- FeRhNi4 (#38), +2% biaxial strain in the (001) plane: r2SCAN magnetic moment per atom 1.12 Bohr magnetons per atom
- ScHf2Fe9 (R-3m), +4.5% biaxial strain in the (0001) plane: PBEsol magnetic moment per atom 1.26 Bohr magnetons per atom
- Ba2FeNbO6 (#123), P4/mmm order with 67% unlike pairs: PBEsol magnetic moment per atom 0.43 Bohr magnetons per atom
- TaRuCoCu (#47): AM05 magnetic moment per atom 0.14 Bohr magnetons per atom
- K2CuC2O6 (#43), at 9 GPa: LDA+U magnetic moment per atom 0.09 Bohr magnetons per atom
- MnCo2Mg3 (P4/mmm): HSE06 magnetic moment per atom 1.34 Bohr magnetons per atom
- Zr4Fe7Ge6 (Im-3m), +4.5% biaxial strain in the (001) plane: SOGGA11 (remark: doubtful) magnetic moment per atom 0.41 Bohr magnetons per atom
- FeNiAs (#189), spins up-up-down: r2SCAN magnetic moment per atom 0.32 Bohr magnetons per atom